DFT results

PBEsol+U predicts that RbNiO₆I (P312, #149) (remark: doubtful) has a harmonic average of the effective mass of holes over crystal directions of 4.841 mₑ.
rev-vdW-DF2 gives C10HgMn2O10 (P-1) a harmonic average of the effective mass of holes over crystal directions of 3.816 mₑ.
r2SCAN+rVV10 predicts that Li₂MoTe₄ (I4̄2m, #121) (remark: doubtful: the gap is so narrow that the bands may be inverted) has a harmonic average of the effective mass of holes over crystal directions of 0.698 mₑ.
EV93 gives CuNbO3 (R-3) (remark: doubtful) a harmonic average of the effective mass of holes over crystal directions of 4.750 mₑ.
r2SCAN predicts that Sr₂OTe (P4/nmm, #129) (under 2 GPa) has a harmonic average of the effective mass of holes over crystal directions of 0.683 mₑ and a median optical transition energy E_med of 6.095 eV.
r2SCAN predicts that Mg₇S₅Se₂ (R3̄m, #166) has a harmonic average of the effective mass of holes over crystal directions of 0.566 mₑ.
rVV10 predicts that C₆H₈P₂O₄S (P2₁/m, #11) has a harmonic average of the effective mass of holes over crystal directions of 0.833 mₑ.
mTASK predicts that Cd₆S₂SeTe₃ (Cm, #8) ((001) plane strained biaxially by +1%) has a harmonic average of the effective mass of holes over crystal directions of 0.355 mₑ.
LDA predicts that Sc₄In₃N₇ (I4/mmm, #139) (under 12 GPa) (remark: doubtful: the gap is so narrow that the bands may be inverted) has a harmonic average of the effective mass of holes over crystal directions of 0.478 mₑ.
r2SCAN predicts that Zn8SeTe7 (Fmm2) has a harmonic average of the effective mass of holes over crystal directions of 0.234 mₑ.
vdW-DF3-opt2 gives H₈NC₃Cl (P2₁/c, #14) (uniaxially strained by +1.2% along [010]) a harmonic average of the effective mass of holes over crystal directions of 3.320 mₑ.
r2SCAN+rVV10 predicts that C5H8F4N2O (C2/c) (+0.75% biaxial strain in the (001) plane) (remark: doubtful) has a harmonic average of the effective mass of holes over crystal directions of 7.843 mₑ.
r2SCAN predicts that Sn₄Zn₃PbSe₂Te₆ (Pm, #6) (remark: doubtful: the gap is so narrow that the bands may be inverted) has a harmonic average of the effective mass of holes over crystal directions of 0.356 mₑ.
MVS gives MgW5Se8 (F-43m) (remark: doubtful) a harmonic average of the effective mass of holes over crystal directions of 1.729 mₑ.
r2SCAN+D3(BJ) gives CO₂-III (uniaxially strained by -1.2% along [100]) a harmonic average of the effective mass of holes over crystal directions of 2.671 mₑ, an E_strain of 0.285 meV atom⁻¹ and a stress along the uniaxial loading direction (positive for tension) of -0.206 GPa.
r2SCAN predicts that Ag₃TaSSe₃ (R3m, #160) ((112̄0) plane strained biaxially by -2%) has a harmonic average of the effective mass of holes over crystal directions of 0.679 mₑ, an E_strain of 2.936 meV atom⁻¹ and a half-trace of the in-plane stress tensor (compression negative) of -0.778 GPa.
PBEsol gives CdSnO₃ (R3̄c, #167) a harmonic average of the effective mass of holes over crystal directions of 2.085 mₑ, a G_VRH of 68.48 GPa, an aggregate Young's modulus Y (VRH) of 181.2 GPa, an elastic stiffness constant C11 of 303.5 GPa and an elastic stiffness constant C12 of 155.4 GPa.
PBEsol predicts that NaSbTe₂ (Amm2, #38) (P1 atomic arrangement with 50% mixed pairs) (remark: doubtful: the gap is so narrow that the bands may be inverted) has a harmonic average of the effective mass of holes over crystal directions of 0.551 mₑ.
LDA predicts that defect chalcopyrite HgGa₂Se₄ (uniaxially strained by +3% along [001]) has a harmonic average of the effective mass of holes over crystal directions of 0.217 mₑ.
r2SCAN+D3(BJ) gives C₆H₂₂Br₄N₂Sn (P1̄, #2) (under 4 GPa) a harmonic average of the effective mass of holes over crystal directions of 2.151 mₑ.
r2SCAN gives NaCl₃ (R3̄m, #166) (uniaxially strained by +0.5% along [11̄00]) (remark: doubtful: the cells may differ in a second way, such as a distortion that only some of them made, so their differences needn't come from the stated change) a harmonic average of the effective mass of holes over crystal directions of 2.416 mₑ, an E_strain of -0.519 meV atom⁻¹ and a stress along the uniaxial loading direction (positive for tension) of 0.222 GPa.
r2SCAN predicts that CuFeBr₂I₂ (P1, #1) (remark: doubtful) has a harmonic average of the effective mass of holes over crystal directions of 1.834 mₑ.
r2SCAN predicts that Pb₂Hf₂ZrO₈ (C2/m, #12) has a harmonic average of the effective mass of holes over crystal directions of 0.773 mₑ.
r2SCAN predicts that Na₂Li₂ZrS₂O₂ (C2/m, #12) has a harmonic average of the effective mass of holes over crystal directions of 0.670 mₑ.